| compound | symmetry | system | theory | remark | result |
|---|---|---|---|---|---|
| Ag2PdSn | P3m1 | - | LDA | doubtful | Fermi velocity averaged over the Fermi surface 8.089 10⁵ m/s |
| TiNi₂Pt | P4/mmm | - | LDA | - | Fermi velocity averaged over the Fermi surface 2.266 10⁵ m/s |
| Ni₃Ga | I4/mmm | +0.75% uniaxial strain along [110] | r²SCAN | - | Fermi velocity averaged over the Fermi surface 1.801 10⁵ m/s; elastic strain energy 0.158 meV atom⁻¹; stress along the uniaxial loading direction (positive for tension) 0.999 GPa |
| RuPd3 | Pm-3m | - | OFR2 | doubtful | Fermi velocity averaged over the Fermi surface 3.346 10⁵ m/s |
| MoCo₂Ni | P4/mmm | - | HSE06 | - | Fermi velocity averaged over the Fermi surface 4.298 10⁵ m/s |
| In2Pb | Fm-3m | - | GGA-PBEsol | - | Fermi velocity averaged over the Fermi surface 7.733 10⁵ m/s; elastic stiffness constant C11 37.85 GPa; elastic stiffness constant C12 38.05 GPa; elastic stiffness constant C44 1.28 GPa |
| CdTa₂Mo | P4/mmm | on the lattice of CdZr2Mo | LAK | doubtful | Fermi velocity averaged over the Fermi surface 2.505 10⁵ m/s |
| PbHgS₂ | P3m1 | on the lattice of SnHgS2 | GGA-PBEsol | - | Fermi velocity averaged over the Fermi surface 2.827 10⁵ m/s |
| Fe₃Ni | Cmmm | - | GGA-PBEsol | - | Fermi velocity averaged over the Fermi surface 2.833 10⁵ m/s; spin polarization around the Fermi energy -6.31 %; Hill-averaged shear modulus GH 61.66 GPa; E_Hill 166.6 GPa; maximum site-projected spin moment 2.360 μB; total energy with respect to the R3̄m structure -12.43 meV atom⁻¹ |
| Bi₂PS | R3̄m | on the lattice of Bi2AsS | N12 | - | Fermi velocity averaged over the Fermi surface 8.177 10⁵ m/s |
| RbDyO₂ | R3̄m | - | r²SCAN | - | Fermi velocity averaged over the Fermi surface 0.565 10⁵ m/s; spin polarization around the Fermi energy -100 %; maximum site-projected spin moment 4.812 μB |
| CdSe | Fm-3m | - | rSCAN | - | Fermi velocity averaged over the Fermi surface 3.205 10⁵ m/s |